Formula & Symmetry & Method & Result \\
\hline
calcium manganese nitride (Ca2MnN3) & C2/c, No. 15 & DFT-r2SCAN & site-averaged Mn spin moment (incl. induced contributions) 1.71 μ_B \\
lithium strontium germanide (Li2Sr2Ge3) & Cmcm, No. 63 & DFT-r2SCAN & Drude plasma energy ħΩ_p 2.60 eV; square root of the mean-square Fermi velocity 3.95 ×10⁵ m/s; ρλ 31.2 ×10⁻¹⁶ Ω m²; min. plasma freq. 1.93 eV; largest principal plasma frequency 3.22 eV; ρ × λ (best axis) 20.8 ×10⁻¹⁶ Ω m² \\
Pd4AgBi & C2/m & DFT-r2SCAN & real part of the dielectric function at 633 nm -8.8; imaginary permittivity ε″ at 633 nm 17 \\
TlMnFeCl5 & P-1 & r²SCAN+U+rVV10 shifted to the HSE06 gap & principal refractive index at 589 nm (axis nearly normal to the ab plane) 1.94; refractive index n at 6° from [010] (λ = 589 nm) 1.94; RI at 589 nm (vibration direction 14° from a) 1.95 \\
lanthanum nickel germanide (La3Ni3Ge) & C2/m, No. 12 & DFT-r2SCAN & ρ × λ (worst axis) 36.1 ×10⁻¹⁶ Ω m² \\
Mg2CdIO6 & R3 & DFT-r2SCAN & in-plane (ab) electron effective mass 0.86 m_e; electron effective mass along c 2.3 m_e \\
Tl3SbCl6 & P21/c, No. 14 & r²SCAN+rVV10 & calculated smallest same-k valence-to-conduction gap with SOC 2.18 eV \\
Ti-W-Ga compound Ti8WGa2 & C2/m, No. 12 & DFT-r2SCAN & mean net atomic charge of Ti from Bader analysis 0.65 e; mean net atomic charge of W from Bader analysis -2.27 e; mean net atomic charge of Ga from Bader analysis -1.45 e \\